PET-MAD-S 1.6 (machine-learned potential) predicts that Al3Ba2H3RaSi3 (R3) has a transverse speed of sound in a polycrystal of 2.825 km/s and an elastic Debye temperature of 332.9 K.

r²SCAN predicts that GaO2Tl (Ima2) has a lattice constant a of 5.781 Å, a lattice constant b of 8.067 Å and a lattice constant c of 5.385 Å.

N12 predicts that a fluorine-for-oxygen substitution (site 2 of 4) in MgO8Ta2Zr (P2) (1 of 16 replaced) has a calculated widest gap near the Fermi level of 3.443 eV and a calculated gap between filled and empty levels of 0.147 eV.

LDA gives a (1 1 1) slab of L12 Pd3V (11.1 Å thick) (remark: doubtful: it includes the strain energy of another functional's geometry) a surface energy of 2.16 J/m2.

r2SCAN+D3(BJ) gives NbRh (P4/mmm) a density of states within about 0.2 eV of the Fermi level of 0.770 states/eV per atom and a mean Fermi velocity of 6.472 10⁵ m/s.

LDA predicts that a (10-11) slab of MoTa4 (R-3m) (11.5 Å thick) has a work function of 3.91 eV.

PBEsol gives a (1 0 0) slab of CoNiRu (C2/m) (15.7 Å thick) a work function of 4.74 eV.

r2SCAN+rVV10 gives the (001) surface of Hf2Sb (I4/mmm) (9.4 Å film) a density of states within about 0.2 eV of the Fermi level of 1.364 states/eV per atom.

PBEsol predicts that a neutral cesium vacancy defect (14-fold site) in Ag3Cs3P2 (R-3m) (32-atom supercell, elemental reference states) has a formation energy of 1.83 eV.

PET-MAD-S 1.6 (machine-learned potential) gives Mo2NbTa2W2 (Amm2) a shear modulus (Hill average) of 78.53 GPa, a Young's modulus (Hill average) of 204.6 GPa, a highest zone-centre vibration of the computed cell of 216.7 cm⁻¹, an energy of mixing from Ta3W2Mo2 and Nb3W2Mo2 in the Fmmm structure of -0.953 meV/atom, a Poisson's ratio (Hill average) of 0.302 and a longitudinal speed of sound in a polycrystal of 4.389 km/s.

HSE06 predicts that Nb15ReRh16 (I4/mmm) has a density of states within about 0.4 eV of the Fermi level of 0.615 states/eV per atom.

HSE06 gives a (001) film of Ag4Cu (about 11 Å thick ({103} on the underlying tetragonal axes)) a work function of 4.06 eV.